Computed values

r²SCAN run on Σ51 (551)[1-10] symmetric tilt grain boundary in bcc Mo (remark: not checked against measurements) finished: work of separation of the interface = 4.59 J m-2